Compound	Symmetry	Case	Functional	Remark	Result
cubic Ni3Si	Pm-3m	L12 structure, in tension along [100], other stresses relaxed	RPBE	not checked against measurements; in r2SCAN an instability sets in before the peak	engineering tensile strain at peak stress 30 %
monoclinic HfO2	P21/c	Y on Hf's site next to a vacancy of O, on the O site with 3 Hf neighbours at a mean 2.08 Å, net spin 1 μB at charge 0 and 0 μB at charge -1	HISS	the host also self-traps holes; such values missed their lab check	PL band width W(0 K) for hole capture by the -1 state 0.50 eV
wurtzite AlN	P6_3mc	substitutional B on the Al site complexed with substitutional S on the N site, charge 0, spin 1/2, about Cs symmetry, nucleus: B with 3 N at 1.60 to 1.61 Å, part of the defect and with the most spin	r2SCAN on HSE06 geometries	this charge is never the stable one	¹¹B nuclear quadrupole coupling eQV_zz/h -0.01 MHz; spin-up minus spin-down electron count in the atom's Voronoi cell 0.477 electrons
Si–O bond-breaking reaction between H2O and the organosilicate low-k model compound Si(CH3)(OH)2-OSiH3 in the aqueous phase	-	6 further explicit waters, in pure water, associative path	ωB97M-V/C-PCM//B3LYP-D4	this method missed its lab check; in ωB97M-V/SMD it lies below a neighboring minimum, so is no barrier from that side	relative Gibbs free energy of TS1 (Si-O bond forming and 2 H transfers, 25 °C, separated reactants set to zero) 100.6 kJ mol⁻¹
oxidation of the Si-Si bond in the silicon cluster model SiH2(OH)-SiH3 by aqueous H2O2/HCl	-	3 further explicit waters, etchant at 1 mol/L, its parts already together, multistep oxidation	ωB97M-V/SMD//B3LYP-D4	this method missed its lab check	ΔG(separated reactants → reactant complex) at 25 °C 19.9 kJ mol⁻¹; Gibbs free energy difference ΔG at 25 °C of transition state 1 (Si-O formation accompanied by H transfer) with respect to the sum of the isolated reactants 36.5 kJ mol⁻¹; ΔG for forming the first intermediate, an adduct, from the separate reactants at 25 °C 35.3 kJ mol⁻¹; free energy of intermediate 2 (an adduct) with respect to the isolated reactants at 25 °C 41.5 kJ mol⁻¹; Gibbs energy of the third transition state relative to the separated reactants (2 Si-O bonds form, Si-Si breaks, O-O breaks and H transfer, 25 °C) 93.2 kJ/mol; product-complex free energy at 25 °C, referenced to the free reactants -531.0 kJ mol⁻¹
Ca-Zr co-doped wurtzite AlN with 16.7% Ca and 16.7% Zr on the cation sites	-	(0001) film at -3% biaxial strain, one quasi-random Al32Ca8Zr8N48 cell, uniform polarization reversal through the layered hexagonal structure	r2SCAN+rVV10	-	volume per cation site (TS) 24.75 Å3; axial ratio c/a of the saddle-point configuration 1.734; calculated E_gap (at the transition state) 1.7 eV
Mo(C6H6)2–MoSi2(110) adsorption system (tetragonal substrate, molybdenum/silicon surface termination)	-	-	rev-vdW-DF2	this method missed its lab check on binding energies	harmonic ΔG_ads at 200 °C, 10 Pa 0.33 eV; harmonic ΔG_ads at 300 °C, 10 Pa 0.57 eV; harmonic ΔG_ads at 400 °C, 10 Pa 0.81 eV
amorphous MgSiO3	-	one He atom, at one cell's bottleneck, in a ring of 3 Mg, 3 Si and 6 O atoms, centred 1.73 Å from the nearest atom of the undisturbed glass, closest contact He to Mg 1.93 Å, at the transition state	r2SCAN+rVV10	a learned potential made the glass	q_Bader(He) -0.04 e; maximum displacement magnitude among the glass matrix atoms 0.33 Å; host strain energy 0.30 eV
Si2N2O glass	-	reaction Si-O + CH3OH → Si-OCH3 + H-O of one molecule with one Si-O bond, at one 1.64 Å bond picked as typical, with the attacked Si bonded to 1 O and 3 N, and the leaving O to 2 Si at an angle of 128° to the bond, with the molecule beside it, before it reacts	r2SCAN+rVV10	a learned potential made the glass; other bonds change too	partial charge of the attacked silicon from Bader analysis 3.13 e; AIM charge on the departing oxygen atom -1.64 e; Bader charge on the O atom of the molecule -1.30 e; net Bader charge on the transferring H 0.66 e
gaseous V(SiMe3)Cl3	-	name: trichloro(trimethylsilyl)vanadium	ωB97M-V//ωB97X-D3(BJ)	not checked against measurements	vertical ionisation energy (VIE) 8.33 eV; adiabatic IE with rearrangement upon ionization 6.50 eV; vertical electron affinity 2.58 eV; adiabatic electron affinity (EA_a) 3.23 eV; first VDE of the corresponding monoanion 3.74 eV
p(2×2)-reconstructed clean Ge(100) with buckled dimers	-	one impact of a neutral 15 eV Ar atom, incident along the normal, aimed at a point 0.1 Å from the highest Ge atom, on a line that passes 0.10 Å from Ge at the top and 1.87 Å from Ge 1.6 Å below the top, slab at 0 K, depths below the host's highest atom, negative above it	r2SCAN molecular dynamics	one trajectory, not a mean	distance from the impinging particle to its closest neighbor after 1.3 fs of simulation time 3.89 Å; distance from the impinging particle to its closest neighbor after 8.9 fs of simulation time 3.24 Å; distance from the impinging particle to its closest neighbor after 16.7 fs of simulation time 2.60 Å; distance from the impinging particle to its closest neighbor after 24.8 fs of simulation time 1.98 Å; distance from the impinging particle to its closest neighbor after 33 fs of simulation time 1.64 Å; distance from the impinging particle to its closest neighbor after 46.9 fs of simulation time 2.30 Å
gaseous CuOI	-	-	PBE0-D3(BJ)//ωB97X-D3(BJ)	the singlet is spin-contaminated, so the true gap may be twice this	singlet energy relative to the triplet 33.2 kJ mol⁻¹
hexagonal VSi2	P6_222	isolated 1.05 nm thick (0001) slab, 5 atomic layers	r²SCAN	magnetic here, unlike the bulk, perhaps spuriously	largest atomic moment, m_max 1.46 Bohr magnetons; lowest signed atom-resolved magnetic moment (positive along the largest moment) -0.02 Bohr magnetons; sum of local magnetic moments per 15-atom cell 3.39 Bohr magnetons
rutile SnO2(110) hydroxylated to 4.7 terminal OH and 4.7 bridging OH per nm²	-	O atom (in C2H8NOSn; bonded to H and Sn) of the adsorbed product of the step (O)2Sn(NMe2)2* + H2O → (O)2Sn(NMe2)(OH)* + HNMe2 (earlier: Sn(NMe2)4 binds at O-H and loses NMe2 as HNMe2, then the grafted group loses NMe2 as HNMe2 to another O-H), coverage 0.78 per nm²	HSE06 ΔSCF on r2SCAN+rVV10 geometries	not checked against measurements; one NMe2 had taken a further hydrogen beforehand, which the equation doesn't show; the product may have lower forms	O 1s CLS relative to O coordinated to 2 H in an isolated H2O molecule -2.85 eV
gas-phase reaction W(CO)5(PF3) → W(CO)5 + PF3	-	-	a collision-limit estimate on PBE0-D3(BJ)	not checked against measurements	upper-limit estimate of log10(k∞ / s⁻¹) at T = 200 °C -1.6; upper-limit estimate of log10(k∞ / s⁻¹) at T = 300 °C 1.9; upper-limit estimate of log10(k∞ / s⁻¹) at T = 400 °C 4.5
α-Al2O3	-	Co interstitial defect, charge 0, spin 1/2, about C1 symmetry, nucleus: O with 4 Al at 1.84 to 1.94 Å, 2.53 Å from the atom with the most spin	HSE	this charge is never the stable one	principal component of A(¹⁷O) with the smallest absolute value 42.3 MHz; intermediate-magnitude principal value of the ¹⁷O hyperfine tensor 42.6 MHz; ¹⁷O principal hyperfine coupling constant (largest in magnitude) 52.4 MHz; core contribution to the ¹⁷O Fermi contact term -2.53 MHz
clean TiN(100) surface	-	C atom (in C10H24N3W; bonded to 3 H and C; one of 6 alike) of the adsorbed product of the step W(NtBu)2(NMe2)2 → W(NtBu)2(NMe2)* + NMe2*, coverage 0.86 per nm²	r2SCAN ΔSCF on r2SCAN+rVV10 geometries	not checked against measurements; the product may have lower forms; the hole is probably overscreened in this small cell	core-level C 1s binding-energy shift (relative to C bonded to 3 H and C in gaseous W(NtBu)2(NMe2)2, after adding the adsorbate-free surface's work function) -1.63 eV; final-state (screening) part of the C 1s shift (relative to C bonded to 3 H and C in gaseous W(NtBu)2(NMe2)2, after adding the adsorbate-free surface's work function) -1.57 eV
the aqueous cleavage of the Ge-Ge bond of Ge(GeH3)(OH)2-GeH3 (a cluster model of germanium) by F⁻	-	2 further explicit waters, etchant at 1 mol/L, associative path	PBE0-D3(BJ)/SMD//B3LYP-D4	this method missed its lab check; the change with temperature is unreliable; ωB97M-V's barriers for Ge and SiGe are far above those from measured etch rates	log10 k (Eyring, per bond, k in s⁻¹, 80 °C, 1 M etchant) -3.8
interstitial oxygen near the interface between Si2N2O and Si(001)	-	0.6 Å into the Si from interface 2, bonded to 2 Si at charge 0, bonded to 2 Si at charge -2	TASK	one site in one model; its rebonding leaves an atom further out short of a bond; the defect moves or rebonds away from this site; the same calculation in HSE06 missed its lab check	spacing of the (q/q−1) and (q+1/q) charge transition levels, U_eff = ε(q/q−1) − ε(q+1/q), at q = -1 -4.34 eV
amorphous indium gallium zinc oxide with an atomic ratio of In:Ga:Zn = 1:4:1	-	O atom (bonded to 1 In, 1 Ga and 1 Zn at 1.84 to 2.08 Å), defect-free, quenched sample 3	LAK on r2SCAN geometries	such values missed their lab check; a learned potential made the glass	¹⁷O quadrupolar coupling constant C_Q 4.24 MHz
gas-phase proton-transfer reaction Pt(CH3)I(CO)2 + HI → PtI2(CO)2 + CH4	-	-	ωB97M-V//ωB97X-D3(BJ)	this method missed its lab check on transition metals' reaction enthalpies	ΔH_rxn at 298 K -122.3 kJ mol⁻¹; reaction free energy ΔG at 100 °C and 1 bar -114.0 kJ mol⁻¹; reaction free energy ΔG at 200 °C and 1 bar -111.2 kJ mol⁻¹; reaction free energy ΔG at 300 °C and 1 bar -108.1 kJ mol⁻¹; reaction free energy ΔG at 400 °C and 1 bar -104.8 kJ mol⁻¹
NbN	P-6m2	dissolved Sn, rich limits set by the pure elements or spontaneous vacancies, ignoring other compounds	RPBE on r2SCAN geometries	the same calculation in r2SCAN missed its lab check	Nb-rich equilibrium activation enthalpy of diffusion via V_Nb, with its most stable site as the zero of energy 5.77 eV; activation energy for Nb-vacancy-mediated diffusion at equilibrium under N-rich conditions, referenced to the most stable site 3.86 eV
gaseous MoCl3I	-	name: trichloroiodomolybdenum	binary-encounter-Bethe (BEB) theory on G0W0 levels//ωB97X-D3(BJ)	not checked against measurements	total ionization cross section at an incident electron energy of 10 eV 0.162 Å²; total ionization cross section at an incident electron energy of 12 eV 0.957 Å²; total ionization cross section at an incident electron energy of 15 eV 3.97 Å²; total ionization cross section at an incident electron energy of 20 eV 9.16 Å²; total ionization cross section at an incident electron energy of 30 eV 15.5 Å²; total ionization cross section at an incident electron energy of 50 eV 19.9 Å²
breaking of the In-O bond in [In(OH)3-OSi(OH)3]⁻ (a model cluster for indium silicate) by HCl in aqueous solution	-	3 further explicit waters, etchant at 1 mol/L, its parts already together, a path on which the metal first binds the new group	PBE0-D3(BJ)/SMD//B3LYP-D4	this method missed its lab check; the change with temperature is unreliable; the metal has fewer neighbors than in many solids, so may react far more easily than its film; the metal may hold too few waters; ωB97M-V's barriers on metals are below measured ones; forms with a further bridge, which can be much lower, were left out	log₁₀(k_TST/s⁻¹) per bond (80 °C, [preassociated etchant] = 1 M) 9.6
amorphous ternary oxide containing indium and gallium in a mole ratio of 1 to 2	-	O atom (neighbours Ga at 1.89 Å (which has 5 O), Ga at 1.91 Å (5 O), In at 2.11 Å (5 O)), defect-free, quenched sample 5, 1 eV broadening, energy scale calibrated to ZnO's measured peak	r2SCAN with a full core hole	such values missed their lab check; a learned potential made the glass	X-ray absorption onset E_onset at the O K edge (0.25 Mb criterion) 532.01 eV; O K-edge absorption centroid position in the 528–548 eV window 538.81 eV; X-ray absorption peak energy Ep (O K edge, 1st of 2 peaks) 534.4 eV; O K-edge NEXAFS peak energy (2nd peak out of 2) 538.7 eV
In-P bond breaking by H2O in the water-solvated InCl2(H2O)-PH2 cluster model of InP	-	3 further explicit waters, in pure water, hydrolysis	ωB97M-V/C-PCM//B3LYP-D4	this method missed its lab check; includes the metal's uptake of water; the metal may hold too few waters	product-complex free energy at 25 °C, referenced to the free reactants 13.8 kJ mol⁻¹
monoclinic ordered Sc0.125Al0.875N	Cm	substitutional Ir on the Al site, an ordered alloy, on the 2a site with 4 N neighbours at a mean 1.91 Å	HSE	-	spectral width of the emission at T = 300 K (e⁻ capture, initial q = +1) 0.60 eV
the reaction HCOOH* → HCOO* + H* on Ru(10-15) precovered with 2.2 tmm per nm²	-	1.35 nm² cell, tmm: trimethylenemethane	RPBE//rev-vdW-DF2	the layer has a lower arrangement that the search missed; the barrier may be too high, as the path starts above the reactants' lowest state; counts from the reactant's rearranged layer; the top may be too high, as its layer is in a higher form than the reactant's; the search may have missed a lower arrangement of the layer; any barrier to entering the layer is left out	transition-state energy referenced to the vapor-phase reactant 0.05 eV
bare Rh(111)	-	ordered monolayer of the phosphonic acid C6H6F9O3P (R-PO(OH)2 → RPO3H* + ½ H2, R = 1H,1H,2H,2H-perfluorohexyl), 3.22 molecules per nm², 2 per cell	rev-vdW-DF2	this kind of calculation missed its lab check; such changes were mostly too negative	overlayer-induced change in work function ΔW 0.00 eV
cubic PdCu	Pm-3m	in shear on (110) along [1-11], other stresses relaxed	r²SCAN	-	minimum eigenvalue of the acoustic tensor at 3.5% shear strain 13.8 GPa
amorphous ternary oxide containing indium and zinc in a mole ratio of 5 to 1	-	In atom (bonded to 6 O; 3.64 Å from the defect) at an O vacancy holding one H (charge -1; as H on metal; the missing O was bonded to 3 In; nearest metals In at 1.7 Å, In at 1.9 Å, In at 2.3 Å, Zn at 3.0 Å and In at 3.8 Å)	LAK on r2SCAN geometries	such values missed their lab check, which had only other elements; a learned potential made the glass; it may ionize in a larger cell; metals trap two of the electrons, and in HSE06 such forms are almost never as stable as charge +1	indium-115 quadrupolar coupling C_Q 123 MHz
amorphous In-Zn oxide (In:Zn = 1:3)	-	In atom (bonded to 5 O at 2.06 to 2.28 Å), defect-free, quenched sample 5	LAK on r2SCAN geometries	such values missed their lab check, which had only other elements; a learned potential made the glass	indium-115 quadrupolar coupling C_Q -225 MHz